Formula & Symmetry & Theory & Remark & Magnetization M [μB per atom] \\
\hline
CaAgCuCl4 & No. 136 & r²SCAN & - & 0.00 \\
BaAu2O2 & No. 141 & r²SCAN & - & 0.00 \\
HgTa4O11 & No. 46 & HSEsol & - & 0.00 \\
Al2Mo4O9 & No. 147 & r2SCAN+U & - & 0.00 \\
Ta4Si3 & Fmmm & r²SCAN & - & 0.00 \\
Sr2TaMoO6 & No. 87 & r²SCAN & - & 0.00 \\
Mg2Hf3Ta2N8H2 & No. 164 & r²SCAN & - & 0.00 \\
C14H6N6Se & No. 2 & rev-vdW-DF2 & - & 0.00 \\
silver metagermanate & No. 36 & r²SCAN & - & 0.00 \\
La2Pa2O7 & No. 227 & r²SCAN & - & 0.00 \\
CaAu & Cmcm & r²SCAN & - & 0.00 \\
tetragonal bismuth cobaltate & - & r²SCAN & - & 0.00 \\
lanthanum tantalum oxynitride & No. 46 & r2SCAN+rVV10 & - & 0.00 \\
YNbO3 & Pbcn & r²SCAN & - & 0.00 \\
Sc3Fe3BeSi2 & P-62m & r²SCAN & - & 0.75 \\
aluminum(III) oxide & No. 10 & r²SCAN & - & 0.00 \\
3R-copper aluminum dioxide & - & r2SCAN+U & - & 0.00 \\
Sc2B3N5 & No. 5 & r²SCAN & - & 0.00 \\
Ca2TiF6 & No. 164 & r²SCAN & the magnetic order is undecided & 0.22 \\
YAu3O6 & C2/c & r2SCAN+rVV10 & - & 0.00 \\
BiScTe3 & R-3m & r2SCAN+rVV10 & - & 0.00 \\
RaCu2O3 & No. 141 & r2SCAN+U & - & 0.00 \\
InMo3N5 & No. 38 & r²SCAN & the magnetic order is undecided & 0.02 \\
SrFe4V2O12 & No. 160 & r2SCANh & - & 0.00 \\